Computed values

## non-crystalline SiO₂ with 4.1 surface OH per nm², reaction O-H* + O-TiBr3* → (O)2TiBr2* + HBr (later ligand exchange; following O-H* + TiBr4 → O-TiBr3* + HBr; the grafted Ti is bonded to one O and one OH of the surface), slab model with a 1.45 nm² lateral cell
r²SCAN+rVV10 results
remark: one patch of a glass that a learned potential made
zero-point correction to the activation barrier: -0.06 eV
zero-point correction to ΔE_rxn, to the separated products: -0.14 eV

## TiSi₂ (Fddd), randomly distributed substitutional F on Si sites, concentration 9% on the silicon sublattice, 6.2 per 100 sites overall, frozen ions, orientationally averaged
PBEsol + Kubo-Greenwood results
remark: many defects may have changed form on relaxing
residual electrical resistivity: 140 μΩ cm
residual electrical resistivity normalized by defect concentration: 23 μΩ cm per % of sites

## polar Pca2₁ ZrO₂ containing Nd on 6.25% of cation sites together with compensating O-site vacancies on 1.56% of O sites, uniform switching through the tetragonal structure, (001) film, ε_biax = 0%, one quasirandom Zr₃₀Nd₂O₆₃ cell
DFT (PBEsol) results
remark: not checked against measurements
polarization switching barrier: 36.7 meV per formula unit
energy difference between the reversed and initial states at fixed dopant positions: 26.3 meV per formula unit
P_sp (half the switching charge along c): 47.4 μC/cm²

## HfCp(NMe2)3 adsorbed on bare In0.5Ga0.5As(110), molecular adsorbate, areal density 0.51 nm⁻²
HSE06-D3//r²SCAN+rVV10 results
remark: the same calculation in r2SCAN+rVV10 missed its lab check; the alloy is an ordered stand-in
energy of adsorption, negative when adsorption is favorable: -1.69 eV

## reaction Ti(CH3)Cl3* → Ti(CH2)Cl3* + H* on Al-terminated γ-TiAl(110) precovered with 8.8 CH3 per nm², slab area 1.37 × 10⁻¹⁴ cm² per cell
harmonic transition-state theory on RPBE//rev-vdW-DF2 results
remark: the surface itself rearranges; the layer has a lower arrangement that the search missed; the search may have missed a lower arrangement of the layer; may include a further rebuilding of the surface; the layer is metastable; only an estimate, as no saddle converged; may be too fast, as any rise to the separated fragments isn't counted; the reactant is unbound in this method, so this means little
log10 of the forward rate constant in s⁻¹ at 200 °C: 1.0
log10 of the forward rate constant in s⁻¹ at 300 °C: 3.1
log10 of the forward rate constant in s⁻¹ at 400 °C: 4.6

## amorphous In-Zn oxide (In:Zn = 2:1), In atom (bonded to 4 O; 3.67 Å from the defect) at an O vacancy with one H 2.5 Å away (charge -1; as H on metal; the missing O was bonded to 4 In; the metals nearest to the vacant site are In at 1.6 Å, In at 1.9 Å, In at 2.4 Å, In at 2.6 Å and Zn at 3.6 Å)
HSE06 on r²SCAN geometries results
remark: such values missed their lab check, which had only other elements; a learned potential made the glass; it may ionize in a larger cell; metals trap two of the electrons, and in HSE06 such forms are almost never as stable as charge +1
¹¹⁵In NQCC (C_Q): 371 MHz

## wet chemical oxidation of the Si-Ge bond in SiGe (cluster model Si(OH)₃-Ge(SiH₃)₃) by HO₂⁻ in water, microsolvated by 3 additional H2O, c(etchant) = 1 mol/L, oxidation in multiple steps
ωB97M-V/SMD//B3LYP-D4 results
remark: this method missed its lab check; another path, with a much lower barrier, may be taken instead; ωB97M-V's barriers for Ge and SiGe are far above those from measured etch rates
maximum Gibbs energy rise from the reactants or any minimum to a later transition state at 25 °C: 47.0 kJ/mol
log10 of the reaction rate per bond in 1/s from the Eyring equation at 25 °C with 1 M etchant: 4.6

## CH4 adsorbed on Ir(211) precovered with 8.2 CH3 per nm², 1.09 nm² cell
rev-vdW-DF2 results
intra-adsorbate C–H bond length: 1.10 Å

## amorphous Ga-Zn oxide (Ga:Zn = 1:1), O atom (neighbours Ga at 1.88 Å (which has 4 O), Zn at 2.01 Å (4 O), Zn at 2.04 Å (4 O), Zn at 2.07 Å (4 O); 3.14 Å from the defect) at an O vacancy (charge +2; the missing O was bonded to 2 Ga and 1 Zn; nearest metals Ga at 3.0 Å, Zn at 3.0 Å, Ga at 3.0 Å, Ga at 3.0 Å and Ga at 3.7 Å)
r2SCAN meta-GGA results
remark: such values missed their lab check; a learned potential made the glass; includes a lasting rearrangement of the glass
¹⁷O NMR quadrupolar coupling parameter C_Q: 2.85 MHz
quadrupole asymmetry parameter η: 0.85

## a-Ga-Zn-O (cation ratio Ga:Zn = 1:2), H on metal at an O vacancy holding two H (charge 0)
HSE06 on r²SCAN geometries results
remark: such values missed their lab check, which had only other elements; a learned potential made the glass; some sites include a lasting rearrangement of the glass
unsigned quadrupolar coupling C_Q of the ²H nucleus, average of 14 sites: 0.067 MHz
min abs(C_Q) for ²H over 14 sites: 0.044 MHz
max. absolute ²H QCC (C_Q, 14 sites): 0.103 MHz
1σ scatter of absolute ²H C_Q values over 14 sites: 0.018 MHz
average absolute quadrupolar coupling constant C_Q of H-2, 6 sites bonded to 1 Ga and 1 Zn: 0.079 MHz
²H NQCC magnitude abs(C_Q), averaged over the 5 sites where it is bonded to 2 Zn: 0.053 MHz

## SiF4 adsorbed on Pt(111)
detailed balance with unit sticking on r²SCAN+rVV10//rev-vdW-DF2 results
remark: the same calculation in rev-vdW-DF2 missed its lab check on binding energies
log10 of the rate constant for desorption in s⁻¹ at 200 °C: 11.7
log10 of the rate constant for desorption in s⁻¹ at 300 °C: 12.2
log10 of the rate constant for desorption in s⁻¹ at 400 °C: 12.4

## V_O near the Al₂O₃/InP(001) interface (In-terminated InP), 5.8 Å into the amorphous Al2O3 from interface 2, the lower cation-terminated (001) face of InP against Al2O3, at a site bonded to 3 Al, Fermi level at the VBM of InP, against O2 molecules
HSE06 hybrid DFT results
remark: one site in one model; not checked against measurements
E_form(q = +1): 5.16 eV
E_form(q = 0): 6.30 eV

## zircon (ZrSiO₄), tin-on-silicon substitution
DD-RSH-CAM results
remark: this charge state isn't settled
shortest Sn–O bond length, q = +4: 1.88 Å
displacement of Sn from the lattice site in charge state +4: 1.77 Å
shortest Sn–O bond length, q = 0: 1.88 Å
displacement of Sn from the lattice site in charge state 0: 0.00 Å
shortest Sn–O bond length, q = -2: 2.04 Å
displacement of Sn from the lattice site in charge state -2: 0.59 Å

## layered hexagonal (held flat) AlN with Mg on 16.7% of the cation sites and Si on 16.7% of the cation sites, clamped to the wurtzite phase's (0001) plane at -2% biaxial strain, one quasi-random Al32Mg8Si8N48 cell
r²SCAN+rVV10 results
remark: not checked against measurements
energy relative to the wurtzite film: 577.0 meV per formula unit

## β-Si₃N₄(0001) surface with 6.0 NH₂ and 6.0 NH groups per nm², V atom (in C6H14O3V; bonded to 3 O, and to N of the surface) of the adsorbed product of the step N-H* + VO(OiPr)3 → N-VO(OiPr)2* + iPrOH, at a coverage of 0.67/nm²
r²SCAN ΔSCF on r²SCAN+rVV10 geometries results
remark: not checked against measurements; the product may have lower forms; less sure for a transition metal in a compound
initial-state part of the V 2p3/2 shift (relative to V bonded to 4 O in gaseous VO(OiPr)3): -0.63 eV

## gas-phase dissociative electron attachment e⁻ + PdCpF → PdCp + F⁻
CCSD(T)//ωB97X-D3(BJ) results
remark: not checked against measurements; a ground state's spin is unsure; a structure keeps a stray imaginary mode
thermochemical threshold E_th(0 K): 0.45 eV

## CH* on Al/Co-terminated CoAl(110) precovered with 7.7 Al(CH₃)/nm², slab area 0.91 × 10⁻¹⁴ cm² per cell
r²SCAN+rVV10//rev-vdW-DF2 results
remark: the same calculation in rev-vdW-DF2 missed its lab check on clean surfaces; the energy of spin polarization is rev-vdW-DF2's; the slab's lower magnetic state isn't used
formation energy (reference species: CH₄(g), H₂(g)): 1.75 eV
change in E_ads with respect to the pristine surface (positive = less strongly bound): 0.86 eV

## SiO2 on 4H-SiC(1-100), C atom (bonded to 1 C at 1.33 Å and 3 Si at 1.97 to 1.99 Å; bonded to the added C; 0.2 Å into the 4H-SiC from the interface) at interstitial C (charge 0; 1.0 Å into the amorphous SiO2 from the interface) in a stack
HSE06 ΔSCF results
remark: atoms' shifts narrowly missed their lab check; one small model of the interface; includes a wider rearrangement of the stack; atoms move off their sites
C 1s core-level shift relative to the same atom in the defect-free structure: 0.79 eV

## gaseous CF3SF5, name: trifluoromethylsulfur pentafluoride
binary-encounter-Bethe (BEB) theory on G0W0 levels//ωB97X-D3(BJ) results
remark: not checked against measurements
electron-impact ionisation rate coefficient for Maxwellian electrons at kT = 2 eV: 1.8e-17 m³/s
electron-impact ionisation rate coefficient for Maxwellian electrons at kT = 3 eV: 3.6e-16 m³/s
electron-impact ionisation rate coefficient for Maxwellian electrons at kT = 5 eV: 4.9e-15 m³/s
electron-impact ionisation rate coefficient for Maxwellian electrons at kT = 10 eV: 4.5e-14 m³/s

## the reaction SiCl2I2* → SiClI2* + Cl* on Si-terminated Mo5Si3(110)
r²SCAN+rVV10//rev-vdW-DF2 results
remark: not checked against measurements
energy of reaction with all species adsorbed separately: -1.67 eV

## amorphous-phase WO₃, reaction W-O + H2O → W-OH + H-O of one molecule with one W-O bond, one representative site, d(W–O) = 1.94 Å, ∠W–O–W = 121°, attacked W bound to 6 O, leaving O to 2 W
transition-state theory on r²SCAN+rVV10 results
remark: not checked against measurements; a learned potential made the glass; other bonds change too; its cells are open ones, with large voids; the highest of 2 saddles; includes the molecule's move from another atom, where it may react more easily; rough, as the saddle's unstable mode wasn't resolved; a higher saddle may lie on the way; no tunnelling or back reaction
common logarithm of the preexponential factor A in s⁻¹ (T = 25 °C, zero-point contribution included): 12.1
common logarithm of the preexponential factor A in s⁻¹ (T = 400 °C, zero-point contribution included): 11.9
common logarithm of the preexponential factor A in s⁻¹ (T = 900 °C, zero-point contribution included): 11.8

## substitutional W on Al sites at the θ-CuAl₂ (112)[1-10] symmetric tilt boundary, boundary loaded with 1.21 solute atoms per nm²
DFT (PBEsol) results
remark: not checked against measurements; may include another fault beside the boundary; a lower structure may exist
segregation energy at the most favorable site relative to the corresponding bulk CuAl₂ site, negative if segregating: -0.65 eV

## HfF4(100), ligand transfer F* + In(CH3)3 → CH3* + InF(CH3)2, which hands CH3 to a top Hf atom (originally bonded to 6 F), 1.52 nm² cell
r²SCAN+rVV10 results
C-Hf separation at the saddle point (bond formed in the reaction): 2.29 Å
In-F separation at the saddle point (bond formed in the reaction): 2.63 Å
In-C separation at the saddle point (bond broken in the reaction): 2.79 Å
F-Hf separation at the saddle point (bond broken in the reaction): 1.93 Å
lower limit of the imaginary vibrational frequency at the transition state: 48 1/cm

## NbN (Fm-3m), sheared along [100] on (001), cell otherwise free to relax
r2SCAN meta-GGA results
remark: in r2SCAN the structure is unstable, or nearly so, even before it's strained
shear stress (true) at 1.4% applied shear strain: 0.93 GPa
shear stress (true) at 3.5% applied shear strain: 2.63 GPa
shear stress (true) at 7% applied shear strain: 5.28 GPa
shear stress (true) at 8.8% applied shear strain: 6.20 GPa
shear stress (true) at 10.5% applied shear strain: 6.92 GPa
shear stress (true) at 11% applied shear strain: 6.96 GPa

## Si vacancy with added 3 H near the interface of pseudomorphic Si0.75Ge0.25 on Si(001), depth in Si₀.₇₅Ge₀.₂₅ = 3.4 Å, relative to interface 1
r2SCAN meta-GGA results
remark: one site in one model; one charge is only metastable; the same calculation in HSE06 missed its lab check
+1/0 CTL relative to the Si₀.₇₅Ge₀.₂₅ VBM: -0.14 eV

## w-AlN, pair made of a nitrogen vacancy and a beryllium-on-aluminum substitution, charge -1, spin 1/2, about Cs symmetry, nucleus: Al with 4 N at 1.86 to 1.91 Å, 5.86 Å from the atom with the most spin, mean of 2 alike
DD-PBE0 on HSE06 geometries results
remark: the isotropic part lacks core polarization
isotropic ²⁷Al HFCC: 16.1 MHz
b(²⁷Al) = (A_∥ − A_iso)/2: 1.41 MHz

## an extra C atom in amorphous Ru72B28, in one cell, at the most stable site, with nearby atoms Ru 2.01, Ru 2.02, Ru 2.04, Ru 2.08, Ru 2.09, Ru 2.28 Å away, without zero-point energy
PBEsol on rescaled r²SCAN geometries results
remark: not checked against measurements; a learned potential made the glass
ΔE_sol per atom at the most stable site, referenced to diamond: 0.14 eV

## WO₂* dissociation to WO* + O* over Si-precovered, Si-terminated tetragonal WSi₂(112) (16.9 adatoms/nm²), slab area 1.24 × 10⁻¹⁴ cm² per cell
harmonic transition-state theory on optB88-vdW//rev-vdW-DF2 results
remark: the same calculation in rev-vdW-DF2 missed its lab check on clean surfaces' barriers; the surface itself rearranges; the layer rearranges into a lower form than its reference; the layer has a lower arrangement that the search missed
log₁₀(k_−1/s⁻¹), reverse step, per site with θ = 1 for each reacting adsorbate, T = 300 °C: 3.4

## In-Ga-Zn oxide (amorphous, 10:1:1 metal atomic ratio), O atom (bonded to 4 In; 3.64 Å from the defect) at interstitial H (charge +1; as a hydroxyl; nearest metals In at 2.8 Å, Zn at 2.8 Å, In at 2.9 Å, Ga at 3.4 Å and In at 3.7 Å)
HSE06 on r²SCAN geometries results
remark: such values missed their lab check; a learned potential made the glass; includes a lasting rearrangement of the glass
¹⁷O NMR quadrupolar coupling parameter C_Q: -1.74 MHz

## a-Ga-Zn-O (cation ratio Ga:Zn = 2:1), O atom (bonded to 3 Ga; 3.51 Å from the defect) at an O vacancy (charge 0; the missing O was bonded to 2 Ga and 1 Zn; nearest metals Ga at 1.4 Å, Ga at 1.7 Å, Zn at 2.3 Å, Ga at 3.1 Å and Ga at 3.1 Å)
r2SCAN meta-GGA results
remark: such values missed their lab check; a learned potential made the glass
¹⁷O NMR quadrupolar coupling parameter C_Q: 5.63 MHz
quadrupole asymmetry parameter η: 0.38

## substitutional N on an O site with added F near the amorphous SiO₂/amorphous InGaZnO₄ interface, in the amorphous InGaZnO₄, 1.3 Å away from interface 1
r2SCAN meta-GGA results
remark: one site in one model; includes a wider rearrangement of the stack; a lower state of another sort isn't counted; an unsure charge correction; its depth differs with its charge; not checked against measurements
E_b(F) referenced to F interstitial 5.1 Å inside a-InGaZnO₄, bound > 0, E_F = E_V of a-InGaZnO₄: 2.06 eV
E_b(F) referenced to F interstitial 5.1 Å inside a-InGaZnO₄, bound > 0, E_F = midgap of a-InGaZnO₄: 2.03 eV

## F-terminated Si(111) with one F per top-layer Si atom, etch step (*Si)3Si• + CHF3(g) → (*Si)3SiF + CHF2(g) (the dangling bond taking F from CHF3), periodic surface cell, 1.15 nm² in area
RPBE//r²SCAN+rVV10 results
remark: r2SCAN+rVV10 missed its lab check on barriers; semilocal DFT tends to lower or remove radicals' barriers
E_a,rev (from the adsorbed products): 1.06 eV